DFT results

r²SCAN+rVV10 with HSE06 band edges gives the P2/c YTaO4 (010)/C2/c LuNbO4 (010) heterojunction a ΔEv (YTaO4 relative to LuNbO4) of -0.0875 eV and a ΔEc (YTaO4 relative to LuNbO4) of 0.342 eV.
r²SCAN+rVV10 with HSE06 band edges gives the Fm-3m Ar (100)/Fm-3m LiCl (100) heterojunction a ΔEv (Ar relative to LiCl) of -3.09 eV and a ΔEc (Ar relative to LiCl) of -0.570 eV.
r²SCAN+rVV10 with HSE06 band edges gives the Fm-3m LiF (100)/Cmc21 SrBi2Ta2O9 (100) heterojunction a ΔEv (LiF relative to SrBi2Ta2O9) of -1.82 eV and a ΔEc (LiF relative to SrBi2Ta2O9) of 6.29 eV.
r²SCAN+rVV10 with HSE06 band edges predicts that the I-42d CdSnP2 (101)/R3m GeTe (11-20) heterojunction has a ΔEv (CdSnP2 relative to GeTe) of -0.592 eV and a ΔEc (CdSnP2 relative to GeTe) of -0.0984 eV.
r²SCAN+rVV10 with HSE06 band edges gives the Pmc21 InGaN2 (010) [wurtzite (10-10)]/Pmc21 AlGaN2 (100) [wurtzite (11-20)] heterojunction a ΔEv (InGaN2 relative to AlGaN2) of 0.433 eV and a ΔEc (InGaN2 relative to AlGaN2) of -2.36 eV.
r²SCAN+rVV10 with HSE06 band edges gives the Fm-3m BaTe (100)/R-3m RbLaO2 (0001) heterojunction a ΔEv (BaTe relative to RbLaO2) of -1.28 eV and a ΔEc (BaTe relative to RbLaO2) of -3.98 eV.
r²SCAN+rVV10 with HSE06 band edges predicts that the Pm-3m BaZrO3 (100)/F-43m BeTe (110) heterojunction has a ΔEv (BaZrO3 relative to BeTe) of -0.703 eV and a ΔEc (BaZrO3 relative to BeTe) of 1.59 eV.
r²SCAN+rVV10 with HSE06 band edges gives Fm-3m ThO2(111) on P-31m InSiTe3(0001) a ΔEv (ThO2 relative to InSiTe3) of -1.04 eV and a ΔEc (ThO2 relative to InSiTe3) of 4.12 eV.
r²SCAN+rVV10 with HSE06 band edges gives the Fm-3m RbBr (100)/I4/mmm Sr4P2O (001) heterojunction a ΔEv (RbBr relative to Sr4P2O) of -3.19 eV and a ΔEc (RbBr relative to Sr4P2O) of 0.270 eV.
r²SCAN+rVV10 with HSE06 band edges gives the Fm-3m SrF2 (111)/Fm-3m ThO2 (111) heterojunction a ΔEv (SrF2 relative to ThO2) of -3.01 eV and a ΔEc (SrF2 relative to ThO2) of 0.0251 eV.
r²SCAN+rVV10 with HSE06 band edges gives the P42/nmc ZrO2 (100)/P21/m ZrSe3 (001) heterojunction, coincidence cell 2 a ΔEv (ZrO2 relative to ZrSe3) of -0.500 eV and a ΔEc (ZrO2 relative to ZrSe3) of 4.25 eV.
r²SCAN+rVV10 with HSE06 band edges gives the I41/a ZrGeO4 (112)/P63/mmc MoTe2 (0001) heterojunction a ΔEv (ZrGeO4 relative to MoTe2) of -3.36 eV and a ΔEc (ZrGeO4 relative to MoTe2) of 1.26 eV.
r²SCAN+rVV10 with HSE06 band edges predicts that the Fm-3m SrSe (100)/P-4m2 InGaSb2 (001) [zincblende (100)] heterojunction has a ΔEv (SrSe relative to InGaSb2) of -2.04 eV and a ΔEc (SrSe relative to InGaSb2) of 0.783 eV.
r²SCAN+rVV10 with HSE06 band edges gives Fm-3m SrO(100) on C2/m AlNbO4(20-1), fit 2 a ΔEv (SrO relative to AlNbO4) of 0.723 eV and a ΔEc (SrO relative to AlNbO4) of 0.382 eV.
r²SCAN+rVV10 with HSE06 band edges predicts that P41212 TeO2(101) on P42/mbc SeO2(100) has a ΔEv (TeO2 relative to SeO2) of 2.31 eV and a ΔEc (TeO2 relative to SeO2) of 1.42 eV.
r²SCAN+rVV10 with HSE06 band edges predicts that the Fm-3m KBr (100)/Fm-3m NaF (100) heterojunction has a ΔEv (KBr relative to NaF) of 2.03 eV and a ΔEc (KBr relative to NaF) of -1.29 eV.